DFT results

DFT-PBEsol gives cubic LaCu$_{5}$ (F-43m) (remark: without LO-TO splitting) a highest zone-center phonon frequency of 279 cm-1. DFT-PBEsol predicts that cubic WZn$_{6}$ (Fm-3m) (remark: without LO-TO splitting) has a highest zone-center phonon frequency of 237 cm-1. MACE-MPA-0+D3(BJ) (machine-learned potential) gives SnSi3O8 (C2) (remark: without LO-TO splitting) a highest zone-center phonon frequency of 1123 cm-1. PET-OMat-S (machine-learned potential) gives Hf4RuAg3 (P4/mmm) (remark: without LO-TO splitting) a highest zone-center phonon frequency of 162 cm-1. HSE06+D3(BJ) predicts that monoclinic C$_{5}$H$_{5}$NO$_{3}$S (P2$_{1}$/c) (at 4 GPa) (remark: without LO-TO splitting) has a highest zone-center phonon frequency of 3328 cm-1. DFT-PBEsol gives rhombohedral MgZr$_{2}$Pt$_{4}$Zn (R-3m) (remark: without LO-TO splitting) a highest zone-center phonon frequency of 286 cm-1. rev-vdW-DF2+U predicts that cubic GeTiO$_{3}$ (remark: without LO-TO splitting) has a highest zone-center phonon frequency of 622 cm-1. EAM (force field) gives orthorhombic Ti$_{5}$Mg$_{3}$ (Cmmm) (remark: without LO-TO splitting) a highest zone-center phonon frequency of 364 cm-1. DFT-PBEsol gives orthorhombic YCoAlGa (Cmc2$_{1}$) (remark: without LO-TO splitting) a highest zone-center phonon frequency of 321 cm-1. DFT-PBEsol gives monoclinic Sc$_{3}$Au$_{2}$Zn$_{2}$Ge$_{2}$ (Cm) (remark: without LO-TO splitting) a highest zone-center phonon frequency of 246 cm-1. DFT-HSE06 gives rhombohedral CoAgBi$_{6}$ (R-3) (remark: without LO-TO splitting) a highest zone-center phonon frequency of 193 cm-1. PET-MAD-S 1.6 (machine-learned potential) gives BaIrPb (P4/nmm) (remark: without LO-TO splitting) a highest zone-center phonon frequency of 136 cm-1.